{"formula": "rhombohedral BiAlO3", "xc": "GGA-PBEsol", "ΔE_f [eV atom⁻¹]": -2.16}
{"formula": "ordered Ta0.75Nb0.25N", "sg": "C2", "xc": "BLYP", "remark": "doubtful: it includes the strain energy of another functional's geometry", "ΔE_f [eV atom⁻¹]": -1.01}
{"formula": "VNbC2", "sg": "P4/mmm", "xc": "GGA-PBE", "ΔE_f [eV atom⁻¹]": -0.49}
{"formula": "Te2TiO6", "sg": "P21/c", "xc": "SevenNet-0 (machine-learned potential)", "ΔE_f [eV atom⁻¹]": -1.74}